First-principles data

| Formula | Theory | Remark | Result |
|---|---|---|---|
| junction between AgNbO3 and SrHfO3, (001) orientation, at the in-plane lattice constant of NdScO3 | a dielectric-dependent hybrid with spin–orbit coupling | - | VBM of AgNbO3 relative to SrHfO3 1.26 eV; calculated E_g(AgNbO3) 2.22 eV; calculated E_g(SrHfO3) 6.32 eV |
| ZnS0.5Te0.5/In0.1875Al0.8125P on GaAs0.71P0.29(110) | HSE06 with spin–orbit coupling | - | VBM of ZnS0.5Te0.5 relative to In0.1875Al0.8125P 0.446 eV; calculated E_g(ZnS0.5Te0.5) 2.21 eV; calculated E_g(In0.1875Al0.8125P) 2.21 eV |
| junction between GaAs and ZnS0.5Te0.5, (110) orientation, at the in-plane lattice constant of GaAs | HSE06 with spin–orbit coupling | - | VBM of GaAs relative to ZnS0.5Te0.5 0.458 eV; calculated E_g(GaAs) 1.30 eV; calculated E_g(ZnS0.5Te0.5) 2.20 eV |
| junction between AlAs0.25Sb0.75 and Zn0.625Cd0.375Te, (110) orientation, at the in-plane lattice constant of GaSb | HSE06 with spin–orbit coupling | - | VBM of AlAs0.25Sb0.75 relative to Zn0.625Cd0.375Te 0.199 eV; calculated E_g(AlAs0.25Sb0.75) 1.46 eV; calculated E_g(Zn0.625Cd0.375Te) 1.63 eV |
| junction between In0.9375Al0.0625As0.3125P0.6875 and ZnSe0.25Te0.75, (110) orientation, at the in-plane lattice constant of InAs0.5P0.5 | HSE06 with spin–orbit coupling | - | VBM of In0.9375Al0.0625As0.3125P0.6875 relative to ZnSe0.25Te0.75 -0.0618 eV; calculated E_g(In0.9375Al0.0625As0.3125P0.6875) 0.995 eV; calculated E_g(ZnSe0.25Te0.75) 1.85 eV |
| junction between In0.25Ga0.75N and Al0.75Ga0.25N, (0001) orientation, at the in-plane lattice constant of GaN | HSE06 with spin–orbit coupling | this method failed a lab check: barrier for holes | VBM of In0.25Ga0.75N relative to Al0.75Ga0.25N 0.690 eV |
| Si0.40625Ge0.59375/Si0.5Ge0.375Sn0.125 on Si(110) | HSE06 with spin–orbit coupling | - | VBM of Si0.40625Ge0.59375 relative to Si0.5Ge0.375Sn0.125 -0.176 eV; calculated E_g(Si0.40625Ge0.59375) 0.616 eV |
| junction between PbTiO3 and NaSbO3, (001) orientation, at the in-plane lattice constant of LaAl0.5Ga0.5O3 | a dielectric-dependent hybrid with spin–orbit coupling | - | VBM of PbTiO3 relative to NaSbO3 2.31 eV; calculated E_g(PbTiO3) 2.24 eV; calculated E_g(NaSbO3) 3.76 eV |
| junction between In0.25Al0.1875Ga0.5625N and In0.125Ga0.875N, (0001) orientation, at the in-plane lattice constant of GaN | HSE06 with spin–orbit coupling | this method failed a lab check: barrier for holes | VBM of In0.25Al0.1875Ga0.5625N relative to In0.125Ga0.875N -0.0493 eV |
| In0.4375Ga0.5625P0.3125Sb0.6875/InAs0.0625P0.9375 on InAs0.0625P0.9375(001) | HSE06 with spin–orbit coupling | - | VBM of In0.4375Ga0.5625P0.3125Sb0.6875 relative to InAs0.0625P0.9375 1.05 eV; calculated E_g(InAs0.0625P0.9375) 1.30 eV |
| GaAs/Zn0.75Cd0.25S0.4375Se0.5625 on GaAs(110) | HSE06 with spin–orbit coupling | - | VBM of GaAs relative to Zn0.75Cd0.25S0.4375Se0.5625 1.13 eV; calculated E_g(GaAs) 1.30 eV; calculated E_g(Zn0.75Cd0.25S0.4375Se0.5625) 2.31 eV |
| Ge/GaAs0.5P0.5 on GaAs(110) | HSE06 with spin–orbit coupling | - | VBM of Ge relative to GaAs0.5P0.5 0.745 eV; calculated E_g(Ge) 0.711 eV; calculated E_g(GaAs0.5P0.5) 1.64 eV |
| junction between In0.375Ga0.625N and Al0.5625Ga0.4375N, (0001) orientation, at the in-plane lattice constant of Mg0.125Zn0.875O | HSE06 with spin–orbit coupling | this method failed a lab check: barrier for holes | VBM of In0.375Ga0.625N relative to Al0.5625Ga0.4375N 0.560 eV |
| junction between Al0.25Ga0.75N and AlN, (0001) orientation, at the in-plane lattice constant of Al0.625Ga0.375N | HSE06 with spin–orbit coupling | this method failed a lab check: barrier for holes | VBM of Al0.25Ga0.75N relative to AlN 0.488 eV |
| junction between Ge and Al0.25Ga0.75As, (110) orientation, at the in-plane lattice constant of GaAs | HSE06 with spin–orbit coupling | - | VBM of Ge relative to Al0.25Ga0.75As 0.738 eV; calculated E_g(Ge) 0.711 eV; calculated E_g(Al0.25Ga0.75As) 1.62 eV |
| junction between β-Al0.25In0.5Ga1.25O3 and β-Al1.25In0.5Ga0.25O3, (−201) orientation, at the in-plane lattice constant of β-Al0.75In0.5Ga0.75O3 | a dielectric-dependent hybrid with spin–orbit coupling | this method failed a lab check: barrier for holes | VBM of β-Al0.25In0.5Ga1.25O3 relative to β-Al1.25In0.5Ga0.25O3 0.301 eV |
| junction between β-Al0.25In0.25Ga1.5O3 and β-Ga2O3, (−201) orientation, at the in-plane lattice constant of β-Ga2O3 | a dielectric-dependent hybrid with spin–orbit coupling | this method failed a lab check: barrier for holes | VBM of β-Al0.25In0.25Ga1.5O3 relative to β-Ga2O3 0.0981 eV |
| β-Ga2O3/β-AlGaO3 on β-Ga2O3(−201) | a dielectric-dependent hybrid with spin–orbit coupling | this method failed a lab check: barrier for holes | VBM of β-Ga2O3 relative to β-AlGaO3 0.154 eV |
| junction between Al0.5Ga0.5As0.5P0.5 and MgS, (110) orientation, at the in-plane lattice constant of GaAs | HSE06 with spin–orbit coupling | - | VBM of Al0.5Ga0.5As0.5P0.5 relative to MgS 2.33 eV; calculated E_g(Al0.5Ga0.5As0.5P0.5) 1.98 eV; calculated E_g(MgS) 4.53 eV |
| SrSnO3/BiInO3 on LaInO3(001) | a dielectric-dependent hybrid with spin–orbit coupling | - | VBM of SrSnO3 relative to BiInO3 -1.24 eV; calculated E_g(SrSnO3) 3.94 eV; calculated E_g(BiInO3) 3.38 eV |
| NaTa0.25Nb0.75O3/SrTiO3 on La0.5Y0.5Ga0.25Sc0.75O3(001) | a dielectric-dependent hybrid with spin–orbit coupling | - | VBM of NaTa0.25Nb0.75O3 relative to SrTiO3 -0.245 eV; calculated E_g(NaTa0.25Nb0.75O3) 3.33 eV; calculated E_g(SrTiO3) 3.40 eV |
| junction between β-Al0.5Ga1.5O3 and β-Al0.75In0.25GaO3, (010) orientation, at the in-plane lattice constant of β-Al0.5Ga1.5O3 | a dielectric-dependent hybrid with spin–orbit coupling | this method failed a lab check: barrier for holes | VBM of β-Al0.5Ga1.5O3 relative to β-Al0.75In0.25GaO3 0.00410 eV |
| junction between Al0.1875Ga0.8125N and In0.0625Al0.9375N, (0001) orientation, at the in-plane lattice constant of Al0.1875Ga0.8125N | HSE06 with spin–orbit coupling | this method failed a lab check: barrier for holes | VBM of Al0.1875Ga0.8125N relative to In0.0625Al0.9375N 0.458 eV |
| Al0.125Ga0.875N/AlN on GaN(0001) | HSE06 with spin–orbit coupling | this method failed a lab check: barrier for holes | VBM of Al0.125Ga0.875N relative to AlN 0.400 eV |